DFT results

[r²SCAN+U] Cr5VO10 (space group No. 1) (remark: the magnetic order is undecided): maximum local magnetic moment = 2.37 μB, magnetisation μ_0M = 1.10 T, absolute value of the spin polarization at E_F = 100 %, magnetic energy difference ΔE = E_other − E_FM (lowest-energy other order) = 3 meV per magnetic atom
[r²SCAN+rVV10] K3Mn5Al2O14 (space group No. 8): maximum local magnetic moment = 3.24 μB, magnetisation μ_0M = 0.00 T, magnetic energy difference ΔE = E_other − E_FM (lowest-energy other order) = -7 meV per magnetic atom